{"formula": "As1 B2 Sb1", "sg": "P-4m2, #115", "xc": "r²SCAN", "bulk modulus [GPa]": 119}